{"formula": "HgZnO2", "sg": "I-42d", "case": "(110) surface, 7.0 Å film", "xc": "PET-OMAD-S (machine-learned potential)", "specific surface energy [J/m^2]": 0.49}
{"formula": "CrPd4Au4", "sg": "I4/mmm", "case": "(110) surface, 11.9 Å film", "xc": "BEEF-vdW", "remark": "not the ground state; doubtful: it includes the strain energy of another functional's geometry", "specific surface energy [J/m^2]": 1.03}
{"formula": "Au4Al", "sg": "P213", "case": "(001) surface, 10.4 Å film", "xc": "r²SCAN", "specific surface energy [J/m^2]": 1.00}
{"formula": "(010) orthorhombic Ca1 Te3 Y2 surface", "sg": "Immm, No. 71", "case": "film thickness 12.2 Å", "xc": "mBEEF", "remark": "doubtful: it includes the strain energy of another functional's geometry", "specific surface energy [J/m^2]": 0.30}
{"formula": "(111) cubic Ba2 H6 Mg1 surface", "sg": "Fm-3m, No. 225", "case": "film thickness 9.2 Å", "xc": "rev-vdW-DF2", "remark": "doubtful: it includes the strain energy of another functional's geometry", "specific surface energy [J/m^2]": 0.41}
{"formula": "(11-20) rhombohedral Ni2 Pd1 Pt1 surface", "sg": "R3m, No. 160", "case": "film thickness 8.0 Å", "xc": "EAM (force field)", "specific surface energy [J/m^2]": 2.15}
{"formula": "(11-20) trigonal La1 Mg1 Ni2 P2 surface", "sg": "P-3m1, No. 164", "case": "film thickness 5.9 Å", "xc": "r²SCAN", "specific surface energy [J/m^2]": 1.36}
{"formula": "(001) monoclinic Y2O3 surface", "sg": "C2/m, No. 12", "case": "film thickness 14.0 Å", "xc": "GGA-PBEsol", "specific surface energy [J/m^2]": 2.33, "lab value": "Y2O3 (monoclinic, C2/m): mean surface energy = 2.78 J/m² (surface enthalpy)"}
{"formula": "(100) monoclinic As3 B5 Sb2 surface", "sg": "C2, No. 5", "case": "film thickness 11.7 Å", "xc": "LDA", "remark": "doubtful: it includes the strain energy of another functional's geometry", "specific surface energy [J/m^2]": 1.83}
{"formula": "(001) monoclinic Au3 Ge2 Sn2 surface", "sg": "C2/m, No. 12", "case": "film thickness 12.5 Å", "xc": "HSE", "remark": "doubtful: it includes the strain energy of another functional's geometry", "specific surface energy [J/m^2]": 0.77}
{"formula": "(11-20) rhombohedral Ca2 Ga2 Mg2 Sr1 surface", "sg": "R-3m, No. 166", "case": "film thickness 4.8 Å", "xc": "HSE", "remark": "doubtful: it includes the strain energy of another functional's geometry", "specific surface energy [J/m^2]": 0.64}
{"formula": "(101) tetragonal Ru5 Sc4 Zr1 surface", "sg": "P4/mmm, No. 123", "case": "film thickness 12.5 Å", "xc": "AM05", "remark": "doubtful: it includes the strain energy of another functional's geometry", "specific surface energy [J/m^2]": 2.52}